DFT results

According to DFT (LDA), a bilayer of H-MoSTe (S-Mo-Te from the bottom) sliding from AbA BcB to AbA CaC stacking (sites labeled bottom to top, uppercase for anions and lowercase for cations) (remark: not checked against measurements; rough, as the gap is nearly or fully closed) has a change in the electrostatic potential step (top vacuum minus bottom vacuum) of 132.5 mV, a 2D switchable OOP polarization (half the absolute change in dipole moment per area) of 0.587 pC/m, a sliding barrier out of AbA BcB stacking of 36.00 meV per unit cell, a sliding barrier per area (out of AbA BcB stacking) of 3.836 meV/Å², an energy barrier along the sliding pathway from the AbA CaC-stacked structure of 10.67 meV per unit cell and a peak interlayer shear stress (out of AbA BcB stacking) of 926 MPa.
At the HSE06-D3(BJ) on r2SCAN+rVV10 geometries level, a bilayer of boron phosphide on WSSe (S-W-Se from the bottom) sliding from AbA Ba to AbA Cb stacking (stacking order: bottom → top, anions: uppercase, in-plane lattices: strained to match) (remark: not checked against measurements) shows a change in the electrostatic potential step (top vacuum minus bottom vacuum) of 93.5 mV and a 2D switchable OOP polarization (half the absolute change in dipole moment per area) of 0.414 pC/m.